Cs1 Ga1 Te2 (space group C2, No. 5); r2SCAN+D3(BJ)-ATM; relative permittivity ε<sub>r</sub> (electronic contribution, averaged over directions) 4.169; polarization-averaged long-wavelength refractive index 2.042
C1 F1 La1 N2 (space group Cmcm, No. 63); EV93; relative permittivity ε<sub>r</sub> (electronic contribution, averaged over directions) 4.191; polarization-averaged long-wavelength refractive index 2.047
At2 H4 Li3 Na3 (space group C222, No. 21); EV93; relative permittivity ε<sub>r</sub> (electronic contribution, averaged over directions) 3.966; polarization-averaged long-wavelength refractive index 1.991
Be4 Hg1 S1 Se4 (space group R3m, No. 160); PBEsol (remark: doubtful); relative permittivity ε<sub>r</sub> (electronic contribution, averaged over directions) 7.363; polarization-averaged long-wavelength refractive index 2.713